Simulation summary

C on O's site near the interface of amorphous SiO2 on amorphous InGaZnO4 (1.2 Å into the amorphous SiO2 from interface 1) was studied in HSE06 (remark: one site in one model; includes a wider rearrangement of the stack; an unsure charge correction; its depth differs with its charge; this method missed its lab check), where its defect level (+6/+4) above EV of a-InGaZnO4 equals 1.22 eV.